CO-precovered Ru(0001) (3.8 CO per nm²) with adsorbed Ru(CO)5, 1.59 nm² cell
functional: RPBE//rev-vdW-DF2
remark: the same calculation in rev-vdW-DF2 missed its lab check on clean surfaces; a ligand is bound by another atom than usual; it may split as it lands; an adsorbed state may be short-lived
ΔΔE_ads vs. clean surface (positive = weaker binding): 0.87 eV

C6H6-precovered Mo(110) (1.7 C6H6 per nm²) with adsorbed COOH, 1.75 nm² cell
functional: optB88-vdW//rev-vdW-DF2
remark: the same calculation in rev-vdW-DF2 missed its lab check on clean surfaces; the clean surface's cell may differ in width
ΔΔE_ads vs. clean surface (positive = weaker binding): -0.08 eV